At the r2SCAN+rVV10 level, amorphous Hf54Y46 oxide (remark: a learned potential made the glass) shows a minimum thermal conductivity at 300 K (Cahill-Pohl model) of 0.90 W/(m K), a Cahill–Pohl κ_min in the high-temperature limit of 1.0 W/(m K), a longitudinal sound velocity of 4.89 km/s and a transverse speed of sound of 2.53 km/s.
According to r2SCAN+rVV10, melt-quenched amorphous LaPbHfBiOx (La:Pb:Hf:Bi = 50:19:17:14) (remark: a learned potential made the glass) has a minimum thermal conductivity at 300 K (Cahill-Pohl model) of 0.58 W/(m K), a Cahill–Pohl κ_min in the high-temperature limit of 0.61 W/(m K), a longitudinal sound velocity of 3.60 km/s and a transverse speed of sound of 1.85 km/s.
At the r2SCAN+rVV10 level, melt-quenched amorphous In–Ge–Sb–Se (16 at.% In, 25 at.% Ge, 11 at.% Sb and 48 at.% Se) (remark: a learned potential made the glass; its conductivities tend to be high) shows a minimum thermal conductivity at 300 K (Cahill-Pohl model) of 0.35 W/(m K), a Cahill–Pohl κ_min in the high-temperature limit of 0.36 W/(m K), a longitudinal sound velocity of 2.81 km/s and a transverse speed of sound of 1.51 km/s.
According to r2SCAN+rVV10, amorphous Si70Zn30 oxide (remark: a learned potential made the glass) has a minimum thermal conductivity at 300 K (Cahill-Pohl model) of 0.92 W/(m K), a Cahill–Pohl κ_min in the high-temperature limit of 1.0 W/(m K), a longitudinal sound velocity of 5.07 km/s and a transverse speed of sound of 2.86 km/s.
According to r2SCAN+rVV10, melt-quenched amorphous AlSiGeLaOx (Al:Si:Ge:La = 45:25:19:11) (remark: a learned potential made the glass) has a minimum thermal conductivity at 300 K (Cahill-Pohl model) of 1.1 W/(m K), a Cahill–Pohl κ_min in the high-temperature limit of 1.2 W/(m K), a longitudinal sound velocity of 5.63 km/s and a transverse speed of sound of 3.21 km/s.
According to r2SCAN+rVV10, amorphous C46H32Si12B10 at 2.359 g/cm³ (remark: a learned potential made the glass) has a minimum thermal conductivity at 300 K (Cahill-Pohl model) of 1.9 W/(m K), a Cahill–Pohl κ_min in the high-temperature limit of 3.3 W/(m K), a longitudinal sound velocity of 10.4 km/s and a transverse speed of sound of 5.97 km/s.
According to r2SCAN+rVV10, amorphous Zr65Ti22Ta13 oxide (remark: a learned potential made the glass) has a minimum thermal conductivity at 300 K (Cahill-Pohl model) of 1.1 W/(m K), a Cahill–Pohl κ_min in the high-temperature limit of 1.2 W/(m K), a longitudinal sound velocity of 5.80 km/s and a transverse speed of sound of 3.00 km/s.
At the r2SCAN+rVV10 level, melt-quenched amorphous hafnium titanium silicon oxide (Ti/(Hf+Ti+Si) = 0.27, Si/(Hf+Ti+Si) = 0.22) (remark: a learned potential made the glass) shows a minimum thermal conductivity at 300 K (Cahill-Pohl model) of 0.97 W/(m K), a Cahill–Pohl κ_min in the high-temperature limit of 1.1 W/(m K), a longitudinal sound velocity of 5.01 km/s and a transverse speed of sound of 2.69 km/s.
According to r2SCAN+rVV10, melt-quenched amorphous AlSiOx (Al:Si = 65:35) (remark: a learned potential made the glass) has a minimum thermal conductivity at 300 K (Cahill-Pohl model) of 1.3 W/(m K), a Cahill–Pohl κ_min in the high-temperature limit of 1.6 W/(m K), a longitudinal sound velocity of 7.04 km/s and a transverse speed of sound of 4.01 km/s.
At the r2SCAN+rVV10 level, melt-quenched amorphous Si0.27C0.73:H (26 at.% H, ρ = 1.998 g/cm³) (remark: a learned potential made the glass) shows a minimum thermal conductivity at 300 K (Cahill-Pohl model) of 1.5 W/(m K), a Cahill–Pohl κ_min in the high-temperature limit of 2.1 W/(m K), a longitudinal sound velocity of 8.24 km/s and a transverse speed of sound of 4.83 km/s.
At the r2SCAN+rVV10 level, melt-quenched amorphous silicon titanium germanium oxide (Ti/(Si+Ti+Ge) = 0.32, Ge/(Si+Ti+Ge) = 0.26) (remark: a learned potential made the glass) shows a minimum thermal conductivity at 300 K (Cahill-Pohl model) of 0.94 W/(m K), a Cahill–Pohl κ_min in the high-temperature limit of 1.1 W/(m K), a longitudinal sound velocity of 5.15 km/s and a transverse speed of sound of 2.91 km/s.
At the r2SCAN+rVV10 level, melt-quenched amorphous LaHfOx (La:Hf = 57:43) (remark: a learned potential made the glass) shows a minimum thermal conductivity at 300 K (Cahill-Pohl model) of 0.76 W/(m K), a Cahill–Pohl κ_min in the high-temperature limit of 0.82 W/(m K), a longitudinal sound velocity of 4.47 km/s and a transverse speed of sound of 2.23 km/s.
According to r2SCAN+rVV10, melt-quenched amorphous Al-Mg-O-N (cation ratio Al:Mg = 80:20, N/(N+O) = 0.09) (remark: a learned potential made the glass) has a minimum thermal conductivity at 300 K (Cahill-Pohl model) of 1.4 W/(m K), a Cahill–Pohl κ_min in the high-temperature limit of 1.9 W/(m K), a longitudinal sound velocity of 8.10 km/s and a transverse speed of sound of 4.39 km/s.
At the r2SCAN+rVV10 level, melt-quenched amorphous Ge–Sb–Te–Se (18 at.% Ge, 19 at.% Sb, 18 at.% Te and 45 at.% Se) (remark: a learned potential made the glass; its conductivities tend to be high) shows a minimum thermal conductivity at 300 K (Cahill-Pohl model) of 0.25 W/(m K), a Cahill–Pohl κ_min in the high-temperature limit of 0.26 W/(m K), a longitudinal sound velocity of 2.20 km/s and a transverse speed of sound of 1.20 km/s.
According to r2SCAN+rVV10, melt-quenched amorphous Ge–As–Se (29 at.% Ge, 30 at.% As and 41 at.% Se) (remark: a learned potential made the glass; its conductivities tend to be high) has a minimum thermal conductivity at 300 K (Cahill-Pohl model) of 0.34 W/(m K), a Cahill–Pohl κ_min in the high-temperature limit of 0.35 W/(m K), a longitudinal sound velocity of 2.68 km/s and a transverse speed of sound of 1.50 km/s.
According to r2SCAN+rVV10, melt-quenched amorphous TiBaSiBiOx (Ti:Ba:Si:Bi = 62:19:12:7) (remark: a learned potential made the glass) has a minimum thermal conductivity at 300 K (Cahill-Pohl model) of 0.91 W/(m K), a Cahill–Pohl κ_min in the high-temperature limit of 1.0 W/(m K), a longitudinal sound velocity of 5.05 km/s and a transverse speed of sound of 2.64 km/s.
At the r2SCAN+rVV10 level, melt-quenched amorphous SiNaZnOx (Si:Na:Zn = 80:15:5) (remark: a learned potential made the glass) shows a minimum thermal conductivity at 300 K (Cahill-Pohl model) of 0.98 W/(m K), a Cahill–Pohl κ_min in the high-temperature limit of 1.1 W/(m K), a longitudinal sound velocity of 5.31 km/s and a transverse speed of sound of 3.17 km/s.
At the r2SCAN+rVV10 level, melt-quenched amorphous InGaGeOx (In:Ga:Ge = 59:30:11) (remark: a learned potential made the glass) shows a minimum thermal conductivity at 300 K (Cahill-Pohl model) of 0.93 W/(m K), a Cahill–Pohl κ_min in the high-temperature limit of 1.0 W/(m K), a longitudinal sound velocity of 5.05 km/s and a transverse speed of sound of 2.60 km/s.
At the r2SCAN+rVV10 level, amorphous Al46Ta38Hf16 oxide (remark: a learned potential made the glass) shows a minimum thermal conductivity at 300 K (Cahill-Pohl model) of 0.99 W/(m K), a Cahill–Pohl κ_min in the high-temperature limit of 1.1 W/(m K), a longitudinal sound velocity of 5.14 km/s and a transverse speed of sound of 2.75 km/s.
At the r2SCAN+rVV10 level, melt-quenched amorphous Si–Sb–Te–Se (10 at.% Si, 14 at.% Sb, 61 at.% Te and 15 at.% Se) (remark: a learned potential made the glass; its conductivities tend to be high) shows a minimum thermal conductivity at 300 K (Cahill-Pohl model) of 0.23 W/(m K), a Cahill–Pohl κ_min in the high-temperature limit of 0.23 W/(m K), a longitudinal sound velocity of 2.16 km/s and a transverse speed of sound of 1.13 km/s.
At the r2SCAN+rVV10 level, amorphous In56Mg24Si20 oxide (remark: a learned potential made the glass) shows a minimum thermal conductivity at 300 K (Cahill-Pohl model) of 0.97 W/(m K), a Cahill–Pohl κ_min in the high-temperature limit of 1.1 W/(m K), a longitudinal sound velocity of 5.30 km/s and a transverse speed of sound of 2.66 km/s.
At the r2SCAN+rVV10 level, melt-quenched amorphous GaSnZnOx (Ga:Sn:Zn = 43:40:17) (remark: a learned potential made the glass) shows a minimum thermal conductivity at 300 K (Cahill-Pohl model) of 1.0 W/(m K), a Cahill–Pohl κ_min in the high-temperature limit of 1.1 W/(m K), a longitudinal sound velocity of 5.35 km/s and a transverse speed of sound of 2.76 km/s.
According to r2SCAN+rVV10, amorphous La59Hf31Pb5Te5 oxide (remark: a learned potential made the glass) has a minimum thermal conductivity at 300 K (Cahill-Pohl model) of 0.71 W/(m K), a Cahill–Pohl κ_min in the high-temperature limit of 0.76 W/(m K), a longitudinal sound velocity of 4.24 km/s and a transverse speed of sound of 2.18 km/s.
At the r2SCAN+rVV10 level, melt-quenched amorphous Ge–As–Te (30 at.% Ge, 32 at.% As and 38 at.% Te) (remark: a learned potential made the glass; its conductivities tend to be high) shows a minimum thermal conductivity at 300 K (Cahill-Pohl model) of 0.31 W/(m K), a Cahill–Pohl κ_min in the high-temperature limit of 0.31 W/(m K), a longitudinal sound velocity of 2.59 km/s and a transverse speed of sound of 1.42 km/s.
At the r2SCAN+rVV10 level, melt-quenched amorphous ZrBiPbOx (Zr:Bi:Pb = 50:30:20) (remark: a learned potential made the glass) shows a minimum thermal conductivity at 300 K (Cahill-Pohl model) of 0.60 W/(m K), a Cahill–Pohl κ_min in the high-temperature limit of 0.63 W/(m K), a longitudinal sound velocity of 3.50 km/s and a transverse speed of sound of 1.93 km/s.
According to r2SCAN+rVV10, melt-quenched amorphous Ge–Se–S (42 at.% Ge, 23 at.% Se and 35 at.% S) (remark: a learned potential made the glass; its conductivities tend to be high) has a minimum thermal conductivity at 300 K (Cahill-Pohl model) of 0.38 W/(m K), a Cahill–Pohl κ_min in the high-temperature limit of 0.39 W/(m K), a longitudinal sound velocity of 2.87 km/s and a transverse speed of sound of 1.61 km/s.
According to r2SCAN+rVV10, melt-quenched amorphous AlTiHfOx (Al:Ti:Hf = 45:30:25) (remark: a learned potential made the glass) has a minimum thermal conductivity at 300 K (Cahill-Pohl model) of 1.2 W/(m K), a Cahill–Pohl κ_min in the high-temperature limit of 1.4 W/(m K), a longitudinal sound velocity of 6.09 km/s and a transverse speed of sound of 3.26 km/s.
At the r2SCAN+rVV10 level, melt-quenched amorphous SiLaOx (Si:La = 78:22) (remark: a learned potential made the glass) shows a minimum thermal conductivity at 300 K (Cahill-Pohl model) of 0.90 W/(m K), a Cahill–Pohl κ_min in the high-temperature limit of 1.0 W/(m K), a longitudinal sound velocity of 5.02 km/s and a transverse speed of sound of 2.83 km/s.
At the r2SCAN+rVV10 level, melt-quenched amorphous HfAlOx (Hf:Al = 84:16) (remark: a learned potential made the glass) shows a minimum thermal conductivity at 300 K (Cahill-Pohl model) of 1.0 W/(m K), a Cahill–Pohl κ_min in the high-temperature limit of 1.1 W/(m K), a longitudinal sound velocity of 5.19 km/s and a transverse speed of sound of 2.70 km/s.
According to r2SCAN+rVV10, melt-quenched amorphous Ge–Se–S (40 at.% Ge, 39 at.% Se and 21 at.% S) (remark: a learned potential made the glass; its conductivities tend to be high) has a minimum thermal conductivity at 300 K (Cahill-Pohl model) of 0.34 W/(m K), a Cahill–Pohl κ_min in the high-temperature limit of 0.35 W/(m K), a longitudinal sound velocity of 2.68 km/s and a transverse speed of sound of 1.50 km/s.
At the r2SCAN+rVV10 level, melt-quenched amorphous TaGaBiOx (Ta:Ga:Bi = 52:26:22) (remark: a learned potential made the glass) shows a minimum thermal conductivity at 300 K (Cahill-Pohl model) of 0.68 W/(m K), a Cahill–Pohl κ_min in the high-temperature limit of 0.72 W/(m K), a longitudinal sound velocity of 3.65 km/s and a transverse speed of sound of 1.98 km/s.
According to r2SCAN+rVV10, melt-quenched amorphous TaAlOx (Ta:Al = 68:32) (remark: a learned potential made the glass) has a minimum thermal conductivity at 300 K (Cahill-Pohl model) of 0.84 W/(m K), a Cahill–Pohl κ_min in the high-temperature limit of 0.91 W/(m K), a longitudinal sound velocity of 4.30 km/s and a transverse speed of sound of 2.40 km/s.